Simulation summary

According to DD-PBE0 + transition-state theory with r2SCAN prefactors, interstitial H in amorphous In2O3 (in cells of 150 atoms) (remark: a learned potential made the glass; the activation energy is too high, to judge by measurements on In-Ga-Zn oxides) has a sample-to-sample σ of the diffusion activation energy Ea(D), charge +1, temperature range 100–400 °C of 0.15 eV.